α-cristobalite SiO$_2$(101) slab bearing 4.9 single silanols (≡Si-OH) per square nanometer of surface, band of the scissor of NH2 bonded to Hf and N (one mode per cell) at the reacting site after the step O-HfCl3* + N2H4 → O-HfCl2(NHNH2)* + HCl (earlier: HfCl4 binds at O-H and loses Cl as HCl), cell covering 1.6 square nanometres
functional: rev-vdW-DF2
remark: such values missed their lab check in r2SCAN+rVV10; the product may have lower forms
harmonic wavenumber: 1583 cm-1